Simulation summary

At the WC level, CsRbHCl (R3m) (+1.6% biaxial strain in the (0001) plane) shows an energy relative to the unstrained cell of 0.688 meV/atom and a mean in-plane stress, positive in tension of 0.293 GPa.
According to PET-MAD-S 1.6 (machine-learned potential), La1 Pd1 Si1 (#187) (+2.4% axial strain along [1-100] at fixed cross-section) has an energy relative to the unstrained cell of 5.352 meV/atom and a uniaxial stress, positive in tension of 3.135 GPa.
According to PET-MAD-S 1.6 (machine-learned potential), BaAsF (Cmcm) (+2% biaxial strain in the (001) plane) has an energy relative to the unstrained cell of 5.293 meV/atom and a mean in-plane stress, positive in tension of 1.649 GPa.
At the MACE-MPA-0 (machine-learned potential) level, B4 Ga3 P7 (#119) (-3% (100) biaxial strain, out-of-plane dimension fixed) shows an energy relative to the unstrained cell of 23.33 meV/atom and a mean in-plane stress, positive in tension of -8.942 GPa.
At the PBEsol level, Cd1 O4 Zn3 (#115) (+1% axial strain along [001] at fixed cross-section) shows an energy relative to the unstrained cell of 0.634 meV/atom and a uniaxial stress, positive in tension of 1.593 GPa.
At the r2SCAN level, CaHfGeO5 (C2/c) (+2% biaxial strain in the (001) plane) shows an energy relative to the unstrained cell of 6.924 meV/atom and a mean in-plane stress, positive in tension of 4.069 GPa.
At the PBEsol level, chalcostibite CuSbS2 (-1.5% (001) biaxial strain, out-of-plane dimension fixed) shows an energy relative to the unstrained cell of 4.263 meV/atom and a mean in-plane stress, positive in tension of -2.367 GPa.
According to r2SCAN, K2AgSbO4 (I-4) (+2% biaxial strain in the (001) plane, other dimensions held) has an energy relative to the unstrained cell of 4.994 meV/atom and a mean in-plane stress, positive in tension of 2.079 GPa.
At the SevenNet-l3i5 (machine-learned potential) level, Ba3Au2Zn2As4 (P-3m1) (-1.5% uniaxial strain along [1-100]) shows an energy relative to the unstrained cell of 1.228 meV/atom and a uniaxial stress, positive in tension of -0.966 GPa.
At the r2SCAN level, GaBiO4 (Cmmm) (+4.5% shear strain between [100] and [001]) shows an energy relative to the unstrained cell of 4.752 meV/atom and a shear stress of 2.886 GPa.
According to GFN1-xTB (tight binding), 27R-SiC (#160) (+2% axial strain along [0001] at fixed cross-section) has an energy relative to the unstrained cell of 6.189 meV/atom and a uniaxial stress, positive in tension of 8.640 GPa.
According to MACE-MPA-0 (machine-learned potential), Ba2ScO3 (Immm) (+0.75% uniaxial strain along [001]) has an energy relative to the unstrained cell of 0.324 meV/atom and a uniaxial stress, positive in tension of 0.720 GPa.
At the PBEsol level, As1 Ga1 In3 P1 Sb2 (#8) (-1.5% (001) biaxial strain, out-of-plane dimension fixed) shows an energy relative to the unstrained cell of 5.178 meV/atom and a mean in-plane stress, positive in tension of -1.970 GPa.
According to r2SCAN, As3 Ga3 In1 N1 (#6) (+3.6% axial strain along [001] at fixed cross-section) has an energy relative to the unstrained cell of 12.02 meV/atom and a uniaxial stress, positive in tension of 5.024 GPa.
At the PBEsol level, C40 CrSi2 (#180) (uniaxial [0001] strain of -1.2%) shows an energy relative to the unstrained cell of 2.145 meV/atom and a uniaxial stress, positive in tension of -4.929 GPa.
According to vdW-DF2, B1 S3 Y1 (#12) (+2.25% (001) biaxial strain, out-of-plane dimension fixed) has an energy relative to the unstrained cell of 10.12 meV/atom and a mean in-plane stress, positive in tension of 3.494 GPa.
At the HSE06 level, VPd3 (Pm-3m) (+2.25% uniaxial strain along [111], other dimensions held) (remark: not the ground state; doubtful) shows an energy relative to the unstrained cell of 6.175 meV/atom and a uniaxial stress, positive in tension of 5.522 GPa.
At the vdW-DF-cx level, AlBAs2 (R3m) (+2% biaxial strain in the (0001) plane) shows an energy relative to the unstrained cell of 8.132 meV/atom and a mean in-plane stress, positive in tension of 3.429 GPa.
According to GFN1-xTB (tight binding), Al2 As1 In1 P2 (#156) (ε_biax = +4.5% in the (10-10) plane) has an energy relative to the unstrained cell of 32.08 meV/atom and a mean in-plane stress, positive in tension of 4.780 GPa.
At the GFN1-xTB (tight binding) level, fcc Pt (ε_biax = +1% in the (110) plane) shows an energy relative to the unstrained cell of -1.623 meV/atom and a mean in-plane stress, positive in tension of -0.515 GPa.
According to r2SCAN, Hf1 S1 (#109) (ε_biax = -2% in the (001) plane) has an energy relative to the unstrained cell of 14.55 meV/atom and a mean in-plane stress, positive in tension of -7.003 GPa.
At the PET-OMAD-S (machine-learned potential) level, Ti3Pt (Pm-3n) (+1% biaxial strain in the (111) plane) shows an energy relative to the unstrained cell of 2.522 meV/atom and a mean in-plane stress, positive in tension of 2.591 GPa.
According to r2SCAN, O2 Po1 (#225) (ε_biax = +3% in the (001) plane) has an energy relative to the unstrained cell of 28.87 meV/atom and a mean in-plane stress, positive in tension of 10.94 GPa.
According to PBEsol, CdZnS2 (P3m1) (+2% biaxial strain in the (0001) plane, other dimensions held) has an energy relative to the unstrained cell of 6.867 meV/atom and a mean in-plane stress, positive in tension of 2.715 GPa.